Simulation summary

1. TiCo8 [I4/mmm, tetragonal]: r²SCAN (remark: doubtful: it includes the strain energy of another functional's geometry) formation energy from the elements -0.06 eV atom⁻¹